Simulation summary

HSE06 gives a carbon interstitial (Cᵢ) in monoclinic Ga₂O₃ (charge +1, spin 1/2, about C1 symmetry, nucleus: Ga with 6 O at 1.92 to 2.07 Å, 2.68 Å from the atom with the most spin) (remark: this charge is never the stable one; the isotropic part lacks core polarization) an isotropic hf interaction constant a of ⁶⁹Ga of 196 MHz and a b(⁶⁹Ga) (axial hf term, A∥ = a + 2b) of 5.69 MHz. PBEsol on HSE06 geometries predicts that a substitutional tungsten impurity at the gallium site (W_Ga) in GaN (charge +2, spin 1/2, about Cs symmetry, nucleus: Ga with 4 N at 1.92 to 2.00 Å, 3.27 Å from the atom with the most spin, mean of 2 alike) (remark: the isotropic part lacks core polarization) has an isotropic hf interaction constant a of ⁶⁹Ga of 140 MHz and a b(⁶⁹Ga) (axial hf term, A∥ = a + 2b) of 7.29 MHz.